Computed values

[r²SCAN] SrPb in P4/mmm, #123 (remark: doubtful: the cell and its end members may not have kept one structure): alloy formation energy referenced to the Fm-3m phases of strontium and lead = -665.9 meV atom⁻¹